First-principles data

Formula & Space group & System & Method & Remark & Result \\
\hline
additional Mo atom in carbon-doped oxide (SiCOH) with one methyl per Si atom & - & charge +2, Fermi level at mid-gap, mean over cells' lowest sites & DD-PBE0 on r2SCAN geometries & not checked against measurements; the glass is a bond-switching model & formation energy with μ_Mo set to the energy of an isolated Mo atom -0.48 eV \\
gas-phase DEA channel Rh(O$_2$CH)$_3$ + e⁻ → Rh(O$_2$CH)$_2$ + O$_2$CH⁻ & - & - & PBE0-D3(BJ)//ωB97X-D3(BJ) & not checked against measurements & reaction threshold energy from thermochemistry at 0 K -0.50 eV \\
cubic copper (Cu) & Fm$\bar{3}$m, no. 225 & adsorbed S* on the (100) facet, unreconstructed, with the step along [011], on the vicinal (9 -1 1) surface with terraces 11.4 Å wide, one S per 7.6 Å of step & r2SCAN+rVV10 on rescaled PBEsol geometries & not checked against measurements; the binding is too near zero to tell its sign & step binding energy (most stable step site vs. most stable terrace site, positive if the step is favored) 0.00 eV; shift in step-edge energy per unit length for terrace-to-step transfer of sulfur 0 meV/Å; log10 of the step-to-terrace site occupancy ratio (most stable site of each, dilute Boltzmann estimate at 25 °C) 0.0; log10 of the step-to-terrace site occupancy ratio (most stable site of each, dilute Boltzmann estimate at 200 °C) 0.0; log10 of the step-to-terrace site occupancy ratio (most stable site of each, dilute Boltzmann estimate at 400 °C) 0.0 \\
CH(CH$_2$CH$_3$)CH$_2$CH$_2$CH$_2$CH$_2$ ring adsorbed on Co(0001) & - & - & rev-vdW-DF2 & - & ΔE$_{ZPE}$,ads -0.06 eV; net QTAIM charge on the adsorbate -0.06 e; work function shift on adsorption at 1 adsorbate per 0.85 nm² -0.73 eV; upper end of the adsorbate's harmonic vibrational spectrum 3007 cm^-1 \\